Simulation summary

alpha-Al2O3 (space group R-3c), Y–H defect pair (Y_Al–H_i), charge 0, spin 1/2, about C1 symmetry, nucleus: H with 2 Al at 1.91 to 2.00 Å and 6 O at 2.00 to 2.11 Å, part of the defect and with the most spin / HSE (remark: this charge is never the stable one) / isotropic ¹H hyperfine coupling a: 1413 MHz / axial ¹H hyperfine coupling b (A∥ = a + 2b): 7.41 MHz / net spin on the atom (in its Voronoi cell): 0.662 electrons / net s spin on the atom (in its PAW sphere): 0.367 electrons / net p spin on the atom (in its PAW sphere): 0.001 electrons
monoclinic InGaZnO4 (space group P2/m), W–vacancy defect pair (W_In–V_Ga), cation-ordered structure, In site coordinated by 6 O, average distance 2.19 Å, total magnetic moment 0 μB for q = 0 and 1 μB for q = -1, metastable configuration for q = 0 / HSE (remark: the same atoms are lower as another defect; such energies were too low in their lab check) / vertical photoionization energy (electron release from charge -1): 1.25 eV / vertical emission energy if radiative (hole capture at charge -1): 1.77 eV
P_Cu in a-Cu50Zr50, mean of the per-site values / r²SCAN (remark: not checked against measurements; a learned potential made the glass) / substitution energy (against bulk P and bulk Cu): -2.57 eV
heavily doped ZnTe (F-43m) with 3.12% substitution of Te by As ([As] = 5.6×10²⁰ cm⁻³), neutral dopants in a periodic supercell, lattice constants fixed at the undoped r2SCAN+rVV10 values, without SOC / TASK on r2SCAN geometries (remark: not checked against measurements) / energy of the conduction valley at L relative to the band edge (undoped host): 0.259 eV / change on doping in the energy of the conduction valley at L relative to the band edge: 0.025 eV
first transition state in the aqueous oxidation of the Ge-Ge bond of Ge(OGeH3)3-GeH3 (a cluster model of germanium under its native oxide) by H2O2, 3 further explicit waters, etchant at 1 mol/L, multistep oxidation; at this point: Ge-O forms and 2 H transfers / B3LYP-D4/C-PCM / Ge-Ge distance (bond to the leaving group): 2.441 Å / magnitude of the imaginary frequency: 708 cm-1 / Ge-O distance (forming bond): 2.108 Å / angle between the forming bond and the bond to the leaving group: 90 degrees
reaction Ir(C2H4)2(acac)* + O* → Ir(CH3C(O)CC(CH3)O)(C2H4)2* + OH* on Ir(111) precovered with 7.4 O per nm², 1.61 nm² cell, acac: acetylacetonate / RPBE//rev-vdW-DF2 (remark: the clean surface's cell may differ in width) / energy of the transition state less that on the clean surface, both relative to the gas: 1.99 eV
the gas-phase ion-pair formation e⁻ + WOCl4(thf) → WOCl3(thf)⁺ + Cl⁻ + e⁻, thf: tetrahydrofuran / ωB97M-V//ωB97X-D3(BJ) (remark: not checked against measurements) / thermochemical threshold energy at 0 K: 6.44 eV
amorphous In-Ga-Zn oxide (In:Ga:Zn = 3:1:1), O atom (bonded to 2 In and 2 Ga; 3.80 Å from the defect) at interstitial H (charge -1; as H on metal; nearest metals Zn at 1.7 Å, In at 1.8 Å, Zn at 2.8 Å, Ga at 3.1 Å and In at 3.2 Å) / r²SCAN (remark: not checked against measurements; a learned potential made the glass; usually not the lowest form at this charge; without the cell's charged background, about 0.2 eV higher per unit of positive charge; with the core hole its sign may differ) / initial-state O 1s binding-energy shift (relative to its element's mean in the defect-free film): 0.57 eV / initial-state O 1s binding-energy shift (relative to the same atom without the defect): 0.01 eV
AlAs (F-43m) with Te on 6.25% of the As sites (1.4×10²¹ cm⁻³), periodic array of neutral dopants, at the undoped r2SCAN lattice, no spin-orbit coupling / HSE06 on r2SCAN geometries (remark: not checked against measurements) / dopant scattering potential for electrons (rms matrix element times cell volume, between states 1.11 Å⁻¹ apart and 0.00 eV from the band edge): 86 eV Å³
hexagonal GaN, As–Li defect pair (As_N–Li_Ga), charge -1, spin 1/2, about C3v symmetry, nucleus: Ga with 4 N at 1.90 to 1.97 Å and 1 Li at 2.64 Å, 4.64 Å from the atom with the most spin, mean of 3 alike / r2SCAN on HSE06 geometries / quadrupole coupling eQVzz/h of ⁶⁹Ga: -10.2 MHz / net spin on the atom (in its Voronoi cell): 0.005 electrons
cubic GaAs, Ga–Ga defect pair (Ga_As–Ga_As), charge -2, atom: As with 4 Ga at 2.40 to 2.46 Å, 3.9 Å from the defect / r2SCAN ΔSCF (remark: such values missed their lab check; one k-point can split like atoms by about 0.3 eV) / core-level As 3d binding-energy shift (relative to the perfect crystal): -0.71 eV / initial-state part of the As 3d shift (relative to the perfect crystal): -0.69 eV / final-state (screening) part of the As 3d shift (relative to the perfect crystal): -0.02 eV
hydroxylated bixbyite In2O3(111), with 3.4 bridging OH per nm², etch step *In + *OH + HCl(g) + H2O(g) → *In-Cl + H2O(g) + H2O(g) (HCl turning OH into H2O, with H2O as the proton's relay), 1.78 nm² cell / rev-vdW-DF2//r2SCAN+rVV10 (remark: not checked against measurements) / co-adsorption energy of both molecules before reaction (negative if bound): -0.98 eV / reaction energy (from the separated reactants to the separated products): -0.95 eV / reaction energy (from the separated reactants to the adsorbed products, before desorption): -2.26 eV